Calculated properties

crystal; space group; system; theory; remark; result
Ba1 Ga2 Si2 Sr2; Immm; (100) face, 10.4 Å film; PBEsol; -; work function 3.1 eV
cubic perovskite KTaO3; -; point defect Ag(Ta), 1 in 8; r2SCAN; doubtful: the moment doesn't fit the electron count, so bands are partly filled on this k-mesh; "net spin moment of the cell 0.735 μB; largest spin moment on one atom 0.039 μB"
Ca6 Ni1 Sb2; P-62m; -; PBEsol; without LO-TO splitting; highest zone-center phonon frequency 227 cm⁻¹
Au5 Cu1 Mg4; P4/mmm; -; HSE06; -; formation energy -0.5 eV per atom
cubic Laves phase NbCo2; -; -; vdW-DF3-opt2; -; density of states within about 0.4 eV of the Fermi level 1.528 states/eV per atom
Li9SbAs2; Immm; -; r2SCAN; -; "mean electronic relative permittivity 7.928; long-wavelength refractive index (mean over directions) 2.816"
Ga4Al3Sb7; R3; neutral Ga vacancy (site 1 of 2), 28-atom cell, from the pure elements; r2SCAN+D4; -; formation energy 2.8 eV
S4 Sn1 Zr1; -; sheet; HSE06; -; ionization potential 7.3 eV
Br3 Y1; R-3; sheet, 1 layer; HISS; -; electron affinity 3.0 eV
Cl3 F1 K2 V1; Immm; point defect Br(Cl) (next to 1 V), 1 in 15; r2SCAN; not the ground state; "net spin moment of the cell 15 μB; largest spin moment on one atom 2.376 μB"
Ir1 Mg1 Zn2; I-4m2; (100) face, 3.8 Å film; PBEsol; -; surface energy 1.2 J/m²
Ir1 Mg1 Ru1 Ta1; F-43m; (110) face, 6.6 Å film; PET-OMAD-S (machine-learned potential); -; surface energy 2.4 J/m²
Cr2RhN; R3m; (11-20) surface, 6.7 Å film; r2SCAN; -; net magnetic moment 1.4 μB per atom
Pt1 Y3 Zn2; P-3m1; (10-10) face, 8.5 Å film; r2SCAN; -; "mean distance to the nearest neighbour 2.900 Å; distance between the film's outermost nuclei 7.341 Å; shortest distance between two atoms 2.800 Å"
I6 Sn1 Sr2; C2/m; sheet, 2 layers; LDA; -; hole mass (harmonic mean over directions) 1.228 m_e
Fe1 Ir2 Pd1; R3m; (11-20) face, 5.4 Å film; HSE06; -; "density of states within about 0.2 eV of the Fermi level 0.509 states/eV per atom; spin polarisation near the Fermi level 8.18 %; largest spin moment on one atom 3.419 μB"
Ca2 Hf1 Ir3; P6_3/mmc; (10-10) face, 4.9 Å film; PET-OMat-S (machine-learned potential); -; surface energy 1.2 J/m²
Cd1 Hg1 Te3 Zn1; P3m1; -; r2SCAN+D3(BJ); -; computed smallest direct gap 0.527 eV
Ba1 Pt1 Si3; I4mm; (100) face, 8.8 Å film; GAM; doubtful; density of states within about 0.2 eV of the Fermi level 0.398 states/eV per atom
Ir3 Ni1; Pmmm; -; LDA; -; computed band gap 0.0 eV
Ir1 Si2 Y2; C2/m; (010) face, 4.2 Å film; r2SCAN; -; density of states within about 0.2 eV of the Fermi level 0.756 states/eV per atom
Mo5 Ta1 W1; I4mm; neutral point defect Ta(Mo) (site 5 of 5), 35-atom cell, from the pure elements; SevenNet-l3i5 (machine-learned potential); -; formation energy -0.2 eV
SrAuP; Cmc21; -; PBEsol; -; "lattice constant a 5.977 Å; lattice constant b 7.665 Å; lattice constant c 6.250 Å; density 7.320 g/cm³; mean distance to the nearest neighbour 2.614 Å; shortest distance between two atoms 2.387 Å"
Ba1 Se2 Te1; P4mm; point defect Bi(Se), 6.25% Bi; r2SCAN; doubtful; density of states within about 0.4 eV of the Fermi level 0.251 states/eV per atom
Cr1 Te4 V4; I4/m; -; PBEsol+DMFT; -; "largest lasting moment of a d shell in the paramagnet 0.233 μB; largest instantaneous moment of a d shell 1.851 μB"
Ti2NiPd5; I4/mmm; -; r2SCAN; -; energy of mixing from TiPd3 and TiNi3 in the Pm-3m structure 30.78 meV/atom
Al1 Mn1 Si1; P4/nmm; (100) face, 9.5 Å film; optB86b-vdW; doubtful: it includes the strain energy of another functional's geometry; surface energy 2.0 J/m²
CdCl2; R-3m; sheet, 5 layers; LDA; -; ionization potential 8.1 eV
Ac2 Mg1 O4; I4/mmm; (100) face, 5.9 Å film; HISS; -; ionization potential 4.5 eV
Cd1 Ge2 Mg1 P4; I-4; point defect Ag(Cd), 1 in 5; HSE06; doubtful: the moment doesn't fit the electron count, so bands are partly filled on this k-mesh; "computed widest gap near the Fermi level 1.457 eV; computed gap between filled and empty levels 0.000 eV; net spin moment of the cell 0.750 μB; largest spin moment on one atom 0.107 μB"
Al4 As3 In1 Sb2; Cm; -; MS-B86bl; doubtful; mean electron effective mass 0.11 electron masses
Hf1 O8 Si1 Sn2; Immm; -; WC; -; computed band gap 1.9 eV